Task: estimate the optB88-vdW//rev-vdW-DF2 result for the elementary step star-C4(ads) → CCC(ads) + C(ads) on Mo(110) (star-C4: three bare carbon atoms around a fourth) (remark: the same calculation in rev-vdW-DF2 missed its lab check).
Answer: activation barrier relative to the adsorbed reactant 0.28 eV

Q: What does r²SCAN+rVV10//rev-vdW-DF2 give for the reaction Rh(Cp)* → Rh* + (Cp)* on Rh(111) precovered with 7.9 CO per nm² (surface cell area 1.01 nm²) (remark: the same calculation in rev-vdW-DF2 missed its lab check on clean surfaces' barriers; a lower path may have been missed; DFT didn't follow the whole path; the slab's lower magnetic state isn't used)?
A: The activation barrier relative to the adsorbed reactant is 1.37 eV and the reverse barrier referenced to the products adsorbed separately is 1.06 eV.

Task: estimate the optB88-vdW//rev-vdW-DF2 result for the reaction SiCl(CH3)2* → SiClCH3* + CH3* on Ir(111) (remark: the same calculation in rev-vdW-DF2 missed its lab check).
Answer: activation barrier relative to the adsorbed reactant 0.62 eV

Q: What does r²SCAN+rVV10//rev-vdW-DF2 give for CCCHO* → CCCO* + H* on Cu(111) (remark: the same calculation in rev-vdW-DF2 missed its lab check)?
A: The activation barrier relative to the adsorbed reactant is 1.25 eV.

Task: estimate the RPBE//rev-vdW-DF2 result for CH$_{3}$CHCHCH$_{2}$* → CH$_{2}$CHCHCH$_{2}$* + H* on Ru(10$\bar{1}$5).
Answer: activation barrier relative to the adsorbed reactant 0.19 eV

Q: What does optB88-vdW//rev-vdW-DF2 give for CHNH(ads) → CNH(ads) + H(ads) on Si-terminated CoSi$_{2}$(111) (remark: the same calculation in rev-vdW-DF2 missed its lab check; the barrier may be too low, as DFT didn't follow the whole path)?
A: The activation barrier relative to the adsorbed reactant is 1.30 eV.

Q: What does rev-vdW-DF2 give for Ta(HF)(NH)* → Ta(NH)* + HF* on the N-terminated ε-TaN(10$\bar{1}$1) surface (remark: this method missed its lab check; the barrier may be far too high, as the path may not begin at the reactant's lowest pose; only an estimate, as no saddle converged; a reactant or product has no intact minimum; further bonds break past the saddle)?
A: The activation barrier relative to the adsorbed reactant is 0.56 eV.

Q: What does RPBE//rev-vdW-DF2 give for the reaction Rh(C2H4)F5* → RhF5* + C2H4* on Al/Rh-terminated RhAl(110) (remark: only an estimate, as no saddle converged; further bonds break past the saddle)?
A: The activation barrier relative to the adsorbed reactant is 1.27 eV.

Task: estimate the RPBE//rev-vdW-DF2 result for the reaction CH2NH* → CH2* + NH* on Mo/Si-terminated tetragonal MoSi2(110).
Answer: activation barrier relative to the adsorbed reactant 1.36 eV and TS energy vs. gas-phase reactant 0.12 eV

Q: What does optB88-vdW//rev-vdW-DF2 give for the reaction Ni(CH2CHCH2)(Cp)* → Ni(cyclo[CCHCHCHCH])(CH2CHCH2)* + H* on Al/Ni-terminated NiAl(110) precovered with 3.2 I per nm² (surface cell area 0.94 nm²) (remark: the same calculation in rev-vdW-DF2 missed its lab check on clean surfaces' barriers)?
A: The activation barrier relative to the adsorbed reactant is 1.01 eV, the TS energy vs. gas-phase reactant is 0.16 eV and the transition-state energy relative to that on the clean surface, both referenced to the gas phase is -0.04 eV.

Task: estimate the optB88-vdW//rev-vdW-DF2 result for the surface reaction COOH_ads → CO_ads + OH_ads over Co(0001) (remark: the same calculation in rev-vdW-DF2 missed its lab check; the saddle is mainly another motion than the bond's breaking).
Answer: activation barrier relative to the adsorbed reactant 0.33 eV

Task: estimate the RPBE//rev-vdW-DF2 result for the decomposition of MoNF$_{3}$* to MoF$_{3}$* + N* on the Mo/N-terminated (001) surface of β-Mo$_{2}$N.
Answer: activation barrier relative to the adsorbed reactant 2.06 eV

Task: estimate the rev-vdW-DF2 result for CH$_{2}$NH$_{2}$* → CH$_{2}$NH* + H* on the Sc/Si-terminated ScSi(010) surface (lattice constants c < a < b) (remark: this method missed its lab check).
Answer: activation barrier relative to the adsorbed reactant 1.01 eV

Task: estimate the r²SCAN+rVV10//rev-vdW-DF2 result for the reaction Al(CH3CH(CH2)CH3)3F* → Al(CH3CH(CH2)CH3)2F* + CH3CH(CH2)CH3* on Al-terminated γ-TiAl(110) (remark: the same calculation in rev-vdW-DF2 missed its lab check; the slab's lower magnetic state isn't used).
Answer: activation barrier relative to the adsorbed reactant 0.89 eV

Task: estimate the optB88-vdW//rev-vdW-DF2 result for the reaction HCl* → Cl* + H* on Si-terminated C54-TiSi2(111) precovered with 8.8 Si per nm² (surface cell area 1.36 nm²) (remark: the same calculation in rev-vdW-DF2 missed its lab check on clean surfaces' barriers).
Answer: activation barrier relative to the adsorbed reactant 0.36 eV, reverse barrier referenced to the products adsorbed separately 1.30 eV, TS energy vs. gas-phase reactant 0.08 eV and transition-state energy relative to that on the clean surface, both referenced to the gas phase 0.22 eV

Q: What does r²SCAN+rVV10//rev-vdW-DF2 give for the dissociation of CCC* into C2* and C* on Ni-terminated δ-Ni$_{2}$Si(100) (lattice parameters b < a < c) (remark: the same calculation in rev-vdW-DF2 missed its lab check; the surface itself rearranges)?
A: The activation barrier relative to the adsorbed reactant is 1.43 eV.

Task: estimate the r²SCAN+rVV10//rev-vdW-DF2 result for the reaction Ir(cyclo[C(CHCH3)CHCHCHCH])(cod)* → Ir(cod)* + cyclo[C(CHCH3)CHCHCHCH]* on Al/Ir-terminated IrAl(110) (cod: 1,5-cyclooctadiene) (remark: the same calculation in rev-vdW-DF2 missed its lab check).
Answer: activation barrier relative to the adsorbed reactant 0.10 eV

Q: What does optB88-vdW//rev-vdW-DF2 give for the reaction iPr-dad* → CH3CH(CH3)NCHCNCH(CH3)CH3* + H* on Si-terminated NiSi2(111) (iPr-dad: 1,4-diisopropyl-1,4-diazabutadiene) (remark: the same calculation in rev-vdW-DF2 missed its lab check)?
A: The activation barrier relative to the adsorbed reactant is 1.30 eV and the TS energy vs. gas-phase reactant is -1.53 eV.

Q: What does r²SCAN+rVV10//rev-vdW-DF2 give for MoOCl$_{4}$(ads) → MoCl$_{4}$(ads) + O(ads) on Si-terminated Mo$_{3}$Si(110) (remark: the same calculation in rev-vdW-DF2 missed its lab check)?
A: The activation barrier relative to the adsorbed reactant is 0.45 eV and the TS energy vs. gas-phase reactant is -3.22 eV.

Task: estimate the optB88-vdW//rev-vdW-DF2 result for the reaction Hf(NH3)Cl2* → Hf(NH2)Cl2* + H* on Hf/N-terminated HfN(100) (remark: the same calculation in rev-vdW-DF2 missed its lab check; the program warned about an electronic state; the barrier may be too low, as DFT didn't follow the whole path).
Answer: activation barrier relative to the adsorbed reactant 0.64 eV

Task: estimate the optB88-vdW//rev-vdW-DF2 result for the reaction (EtCp)* → cyclo[C(CHCH3)CHCHCHCH]* + H* on Si-terminated IrSi(011) (axes b < a < c) (remark: the same calculation in rev-vdW-DF2 missed its lab check).
Answer: activation barrier relative to the adsorbed reactant 0.49 eV

Task: estimate the RPBE//rev-vdW-DF2 result for the reaction Ta((CH3)3CN)(N(CH3)2)3* → Ta(N(CH3)2)3* + (CH3)3CN* on Al-terminated Al3Ta(110) (remark: the reactant is unbound in this method, so this means little).
Answer: activation barrier relative to the adsorbed reactant 1.59 eV

Q: What does optB88-vdW//rev-vdW-DF2 give for the reaction Ti(NH3)* → Ti(NH2)* + H* on N/Ti-terminated TiN(100) (remark: the same calculation in rev-vdW-DF2 missed its lab check; the barrier may be too low, as DFT didn't follow the whole path)?
A: The activation barrier relative to the adsorbed reactant is 0.49 eV.

Q: What does r²SCAN+rVV10//rev-vdW-DF2 give for the reaction AlCl3* → AlCl2* + Cl* on Al-terminated θ-CuAl2(001) precovered with 15.7 Al per nm² (surface cell area 1.46 nm²) (remark: the same calculation in rev-vdW-DF2 missed its lab check on clean surfaces' barriers)?
A: The activation barrier relative to the adsorbed reactant is 0.28 eV, the TS energy vs. gas-phase reactant is -1.53 eV and the transition-state energy relative to that on the clean surface, both referenced to the gas phase is -0.06 eV.

Q: What does rev-vdW-DF2 give for the reaction CH2CH* → CH2C* + H* on Si-terminated ZrSi2(021) (axes c < a < b) (remark: this method missed its lab check)?
A: The activation barrier relative to the adsorbed reactant is 0.87 eV.

Task: estimate the r²SCAN+rVV10//rev-vdW-DF2 result for SiH$_{2}$N(CH$_{3}$)$_{2}$(ads) → SiHN(CH$_{3}$)$_{2}$(ads) + H(ads) on Si-terminated NbSi$_{2}$(10$\bar{1}$2) (remark: the same calculation in rev-vdW-DF2 missed its lab check).
Answer: activation barrier relative to the adsorbed reactant 0.37 eV

Q: What does optB88-vdW//rev-vdW-DF2 give for the reaction BO* → B* + O* on Si-terminated MnP-type RhSi(011) (axes b < a < c) (remark: the same calculation in rev-vdW-DF2 missed its lab check)?
A: The activation barrier relative to the adsorbed reactant is 2.45 eV.